Simulation summary

[HSE06 ΔSCF on r2SCAN+rVV10 geometries] bare (0001) surface of α-Al2O3, surface Al atom (bonded to 3 O, and to O of the adsorbate; 0.5 Å above the adsorbate-free surface's top heavy atom) beside reacted EtCOOH (split into C3H5O2 (on Al) and H (on O)), coverage 0.73 × 10¹⁴ cm⁻² (remark: its calibration, in a metal, may not carry over; other products may be lower): Al 2p3/2 core-electron binding energy (CEBE) from the adsorbate-free substrate's vacuum level on a scale anchored to one measured line = 78.70 eV